{"compound": "non-crystalline In-Ga oxide of metal composition In:Ga = 1:5", "system": "O atom (bonded to 3 Ga at 1.86 to 2.01 Å), quenched sample no. 7, free of defects", "method": "HSE06 on r2SCAN geometries", "remark": "such values missed their lab check; a learned potential made the glass", "¹⁷O quadrupolar coupling constant C_Q [MHz]": 6.75}
{"compound": "orthorhombic Pca2_1 ZrO2:Mg (3.12% of cation sites) with compensating vacancies on 1.56% and additional uncompensated vacancies on 3.12% of the O sites", "system": "zero stress, single Zr31MgO61 SQS cell, homogeneous polarization switching with polar and spacer layers interchanged", "method": "r2SCAN", "remark": "the same calculation in r2SCAN+rVV10 missed its lab check; real films switch at far lower fields", "E_c,int from the path's maximum slope, forward direction [MV/cm]": 7.2, "backward intrinsic coercive field (maximum-slope estimate from the switching path) [MV/cm]": 3.0}
{"compound": "Cl on O's site in amorphous In-Ga-Zn oxide (In:Ga:Zn = 3:2:1)", "method": "r2SCAN", "remark": "a learned potential made the glass; not checked against measurements; a lower hop is often missed; one hop doesn't show how mobile it is; the sites that gave a value needn't be typical", "spread (standard deviation) across sites of the lowest one-hop diffusion barrier of Cl, charge +1 [eV]": 1.13}
{"compound": "non-crystalline Ga-Zn oxide of metal composition Ga:Zn = 1:2", "system": "Zn atom (bonded to 4 O; 3.69 Å from the defect) at an O vacancy (charge +2; the missing O was bonded to 1 Ga and 3 Zn; nearest metals Zn at 2.5 Å, Zn at 2.7 Å, Zn at 2.8 Å, Zn at 2.9 Å and Ga at 3.0 Å)", "method": "r2SCAN", "remark": "such values missed their lab check; a learned potential made the glass; includes a lasting rearrangement of the glass; the sign means little, as η is near 1", "⁶⁷Zn quadrupolar coupling constant C_Q [MHz]": -24.5, "EFG asymmetry parameter η": 0.96}
{"compound": "Ga2O3 in the amorphous phase", "system": "Ga atom (bonded to 5 O; to 4 O without the defect; 3.98 Å from the defect) at interstitial H (charge -1; as H on metal; nearest metals Ga at 1.6 Å, Ga at 1.8 Å, Ga at 2.8 Å, Ga at 2.8 Å and Ga at 3.0 Å)", "method": "HSE06 on r2SCAN geometries", "remark": "such values missed their lab check; a learned potential made the glass; usually not the lowest form at this charge; includes a lasting rearrangement of the glass", "⁷¹Ga NMR quadrupolar coupling parameter C_Q [MHz]": -16.3}
{"compound": "interface-adjacent O vacancy for o-HfO2(100) on a-Al2O3", "system": "mixed Al/Hf coordination (2 Al, 1 Hf), 1.0 Å inside a-Al2O3 from interface 2", "method": "HSE06", "remark": "one site in one model", "total spin magnetic moment (q = +2) [μB]": 0.00, "nearest Al–Al spacing across the vacancy for q = +2 [Å]": 3.36}
{"compound": "amorphous In-Ga-Zn-O (In:Ga:Zn = 10:1:1)", "system": "O atom (bonded to 4 In; 2.82 Å from the defect) at an O vacancy holding one H (charge -1; as H on metal; the missing O was bonded to 4 In; nearest metals In at 2.0 Å, In at 2.5 Å, In at 2.5 Å, Ga at 2.7 Å and In at 3.2 Å)", "method": "r2SCAN", "remark": "not checked against measurements; a learned potential made the glass; it may ionize in a larger cell; metals trap two of the electrons, and in HSE06 such forms are almost never as stable as charge +1; includes a lasting rearrangement of the glass; without the cell's charged background, about 0.2 eV higher per unit of positive charge; with the core hole its sign may differ", "initial-state O 1s core-level shift (CLS) from the mean O binding energy in the defect-free film [eV]": 0.01, "O 1s BE shift (initial state only, same atom, defective minus pristine) [eV]": -0.24}
{"compound": "C (carbon)", "space_group": "Fd-3m, no. 227", "system": "native C interstitial neighboring a substitutional Si impurity (C_i–Si_C), +1 charge state, S = 1/2, symmetry close to Cs", "method": "PBEsol on HSE06 geometries", "integrated spin density summed over all C sites [electrons]": 0.96, "integrated spin density summed over all Si sites [electrons]": 0.04}
{"compound": "near-interface hydrogen interstitial in SiO2/4H-SiC(1-100)", "system": "1.8 Å into the 4H-SiC from interface 2, bonded to 1 Si at charge +1, bonded to 1 Si at charge -1", "method": "HISS", "remark": "one site in one model; includes a wider rearrangement of the stack; involves a charge that breaks a bond of the interface's own; the defect moves or rebonds away from this site; the same calculation in HSE06 missed its lab check", "effective U for charge state 0 [eV]": 1.38}
{"compound": "Si(110):H (1 H per top Si)", "system": "etch step H2O2(g) → H2O (near the surface, with no covalent bond to it) + O (on the site's own Si and its neighbour Si), with the surface's Si-Si (the named bond) parted (the first reaction of H2O2 near the Si-Si chain bond of (*Si)(*SiH)2SiF), periodic slab with a lateral area of 1.25 nm²", "method": "HSE06-D3(BJ)//r2SCAN+rVV10", "remark": "r2SCAN+rVV10 missed its lab check on barriers; another bond may react more easily", "intrinsic activation barrier (referenced to the adsorbed reactants) [eV]": 1.03, "saddle-point energy relative to the separated-reactant asymptote [eV]": 0.80, "activation energy of the reverse reaction [eV]": 5.76, "overall activation energy (maximum energy increase from any state to any subsequent state) [eV]": 1.03}
{"compound": "an O dangling bond (backed by one Si) with added OH near the interface of SiO2 on Si0.75Ge0.25(001) strained to Si", "system": "5.4 Å into the amorphous SiO2 from interface 1", "method": "HSE06", "remark": "one site in one model; the site was built around H, so may be tight; a lower structure may be missing; not checked against measurements", "passivation energy with atoms taken from or released to O2 and H2 molecules, E_F at mid-gap of Si0.75Ge0.25 (negative exothermic) [eV]": -0.91, "ΔE_pass for H2O → 1/2 H2 passivation (exothermic < 0), E_F at midgap of Si0.75Ge0.25 [eV]": 1.71}
{"compound": "monoclinic cobalt monogermanide", "system": "(101) single crystal, transport along [010], fully diffuse surface scattering (p = 0)", "method": "r2SCAN + a Boltzmann size-effect model", "remark": "not checked against measurements; its bulk resistivity comes from a calculation that missed its lab check", "295 K resistivity of a square nanowire, 5 nm × 5 nm cross-section [μΩ·cm]": 10.9, "295 K resistivity of a square nanowire, 10 nm × 10 nm cross-section [μΩ·cm]": 8.49, "295 K resistivity of a square nanowire, 20 nm × 20 nm cross-section [μΩ·cm]": 7.29}